| formula | symmetry | system | theory | remark | result | lab value |
|---|---|---|---|---|---|---|
| Ta10Nb2Ru3 | Cm | - | HISS | doubtful: it includes the strain energy of another functional's geometry | energy relative to the composition-weighted average of Nb4Ru and Ta4Ru in their R-3m forms -26.68 meV/atom | - |
| Sc3Ir2Ga4 | - | (001) film, about 14 Å thick (on the ordered crystal's own axes) | v2-sregTM | - | workfunction 4.21 eV | - |
| RhCo intermetallic | - | (110)-oriented film, ~9 Å thick ({100} of the parent cubic lattice), outermost Co replaced by Al | HISS | - | net spin moment 0.97 μB per atom | - |
| NiAu5Cu6 | Cmmm | neutral Au vacancy (site 3 of 3), 36-atom cell | hybrid DFT (HSE06) | - | DOS near E_F (about ±0.4 eV) 0.231 states/eV per atom | - |
| NbCo intermetallic | #62 | - | DFT (PBEsol) | - | calculated energy band gap 0.00 eV | - |
| dicopper trioxide | #65 | neutral V_Cu defect (site 1 of 3), 30-atom supercell, Cu-rich conditions | hybrid DFT (HSE06) | doubtful: it includes the strain energy of another functional's geometry | defect formation energy 4.84 eV | - |
| strontium bismuth oxide SrBi2O6 | #162 | S_O defect, 1 out of 18 | hybrid DFT (HSE06) | - | calculated maximum bandgap in the neighbourhood of the Fermi energy 2.034 eV; calculated HOMO-LUMO gap 2.034 eV | undoped SrBi2O6 (P-31m): optical gap = 1.93 eV (diffuse reflectance) |
| BaLaNO | Pca21 | neutral N interstitial, 32-atom cell | DFT (PBEsol) | - | net spin magnetic moment per cell 1 Bohr magnetons; largest atomic spin magnetic moment 0.159 Bohr magnetons | - |
| lanthanum palladium antimonide LaPdSb2 | #129 | (100) surface, t_film = 6.7 Å | HISS+SOC | - | workfunction 4.03 eV | - |
| MgAg3Zn3 intermetallic | #176 | - | PET-MAD-S 1.6 (machine-learned potential) | - | G_VRH 27.87 GPa; Young's modulus E in the Hill approximation 75.25 GPa; c11 118.7 GPa; c12 69.49 GPa; c13 61.05 GPa; c33 133.8 GPa | - |
| ScSe | P-6m2 | (11-20) surface, 5.4 Å film | hybrid DFT (HSE06) | - | DOS near E_F (about ±0.2 eV) 0.472 states/eV per atom | - |
| TaCu3Zn2 | P4/mmm | neutral Zn-on-Cu antisite (14-fold site), 24-atom cell | vdW-DF-C09 | - | DOS near E_F (about ±0.4 eV) 0.391 states/eV per atom | - |
| Fe3Pt | I4/mmm | (100) surface, 3.7 Å film | DFT (r2SCAN) | - | surface energy σ 2.29 J/m^2 | - |
| HfNiAuAl intermetallic | #164 | - | MS-PBEl | - | DOS near E_F (about ±0.4 eV) 0.439 states/eV per atom | - |
| Mg3Y3CuZnAl | P-6 | Lu substituting for Y, 1 in 9 | hybrid DFT (HSE06) | doubtful: it includes the strain energy of another functional's geometry | substitutional energy 0.17 eV | - |
| MgAu8Ga2 intermetallic | #12 | - | PET-OMat-S (machine-learned potential) | without LO-TO splitting | ω_max(Γ) 235 cm⁻¹ | - |
| hafnium selenide Hf3Se4 | #2 | - | TM | - | DOS near E_F (about ±0.4 eV) 0.509 states/eV per atom | - |
| Ni3Fe2Co intermetallic | #1 | - | DFT (r2SCAN) | - | DOS near E_F (about ±0.4 eV) 0.747 states/eV per atom; near-E_F spin polarization -64.14 %; largest atomic spin magnetic moment 2.981 Bohr magnetons | - |
| MgY2Pd3Al4 intermetallic | #115 | neutral V_Pd defect (8-fold site), 40-atom supercell | LAK | - | DOS near E_F (about ±0.4 eV) 0.534 states/eV per atom | - |
| Fe2CoPtB2 | Fmm2 | - | DFT (PBEsol) | - | DOS near E_F (about ±0.2 eV) 0.846 states/eV per atom; near-E_F spin polarization -40.52 %; largest atomic spin magnetic moment 2.062 Bohr magnetons | - |
| indium gallium selenide InGaSe2 | #156 | two-dimensional crystal, 3-layer | DFT-LDA | - | electron effective mass 0.13 m_e | - |
| copper(II) selenate | #15 | neutral V_Cu defect, 36-atom supercell | DFT (r2SCAN) | - | net spin magnetic moment per cell 3 Bohr magnetons; largest atomic spin magnetic moment 0.682 Bohr magnetons | - |
| SrPdAu4 intermetallic | #187 | neutral Pd_Au defect (8-fold site), 36-atom supercell | r2SCAN+rVV10 | doubtful | DOS near E_F (about ±0.4 eV) 0.231 states/eV per atom | - |
| CuAsO4 | #15 | N_O defect (site 2 of 2), x_N = 3.12% | LDA+U | - | net spin magnetic moment per cell 1 Bohr magnetons; largest atomic spin magnetic moment 0.836 Bohr magnetons | - |
| YCu2Zn3 intermetallic | #191 | Au_Cu defect, 1 out of 12 | mBEEF | - | DOS near E_F (about ±0.4 eV) 0.434 states/eV per atom | - |
| K2HfPoO6 | #225 | Nb_Hf defect, 1 out of 4 | hybrid DFT (HSE06) | doubtful | calculated maximum bandgap in the neighbourhood of the Fermi energy 1.200 eV | - |
| SrPdAl3 intermetallic | #107 | (100) surface, t_film = 10.8 Å | HSEsol | - | workfunction 3.80 eV | - |
| MoPt3 intermetallic | #139 | neutral V_Pt defect (site 2 of 2), 36-atom supercell | DFT (r2SCAN) | - | DOS near E_F (about ±0.4 eV) 0.746 states/eV per atom | - |
| FeCo3Ga2 intermetallic | #123 | (101) surface, t_film = 5.4 Å | DFT (PBEsol) | - | surface energy σ 2.57 J/m^2 | - |
| CuAl2-type diiron boride | - | neutral B_Fe defect, 24-atom supercell | DFT (PBEsol) | - | DOS near E_F (about ±0.4 eV) 0.872 states/eV per atom; near-E_F spin polarization -10.01 %; net spin magnetic moment per cell 23.63 Bohr magnetons; largest atomic spin magnetic moment 1.780 Bohr magnetons | - |
| MnNi3Ga | C2/c | (110) surface, 7.8 Å film | DFT (PBEsol) | - | workfunction 4.62 eV | - |
| strontium calcium oxide Sr4CaO5 | #87 | (001) surface, t_film = 10.1 Å | hybrid DFT (HSE06) | - | average nearest-neighbor distance ⟨d_NN⟩ 2.455 Å; slab thickness between the outermost nuclei 7.627 Å; shortest interatomic contact 2.364 Å | - |